{"compound": "Ni2B (dinickel boride)", "space_group": "I4/mcm", "system": "(101) facet, 6.4 Å film", "method": "SevenNet-0 (machine-learned potential)", "surface formation energy [J/m²]": 1.9}
{"compound": "LiBiO3 (lithium bismuthate)", "space_group": "R-3c", "system": "(11-20) facet, 8.1 Å film", "method": "SevenNet-0 (machine-learned potential)", "surface formation energy [J/m²]": 0.9}
{"compound": "ZrRuSi2", "space_group": "Pmc21", "system": "(010) facet, 21.2 Å film", "method": "r²SCAN", "remark": "doubtful: it includes the strain energy of another functional's geometry", "surface formation energy [J/m²]": 2.6}
{"compound": "Li2MnCoAs2", "space_group": "P-4m2", "system": "(001) facet, 18.7 Å film", "method": "r²SCAN", "remark": "doubtful: it includes the strain energy of another functional's geometry", "surface formation energy [J/m²]": 0.4}